DFT results

At the PET-MAD-S 1.6 (machine-learned potential) level, In<sub>2</sub>GaP<sub>2</sub>As (#164) (remark: without LO-TO splitting) shows an ω<sub>max</sub>(Γ) of 253 1/cm.
According to PET-OMat-S+D3(BJ) (machine-learned potential), sodium bismuth sulfide (#166) (at a pressure of 1.5 GPa) has a volume per atom of 22 Å³ per atom.
At the DFT (PBE) level, MgZnO2 (P3m1) shows a density of 4.114 g/cm^3, a mean distance to the closest neighbouring atom of 1.996 Å, a lattice parameter a of 3.300 Å, a length of lattice vector c of 5.208 Å and an average of the 4 shortest interatomic distances from the Mg site of 1.990 Å.
According to DFT (PBE), α-LiAlO2 (R-3m) has an electron effective mass of 0.52 m_e.
According to HSEsol, Sc<sub>2</sub>InN<sub>3</sub> (#123) (remark: doubtful: the step to a band edge, which was taken from another method's bands, may not hold here) has a calculated bandgap of 1.2 eV.
At the LAK level, Ag3Sb (P-6m2) shows a N(E) within ~0.2 eV of E<sub>F</sub> of 0.310 states/eV per atom.
Experiment gives SrTiO3 (cubic perovskite) a smallest direct gap of 3.75 eV (Γ-Γ). At the GW (G0W0@PBE) level, STO (#38) shows a calculated smallest valence-to-conduction band gap at the same k-point of 3.775 eV.
According to PW91, ordered Sn<sub>0.125</sub>Si<sub>0.875</sub>C (#156) has a harmonic mean of the directional hole effective masses of 0.622 m_e.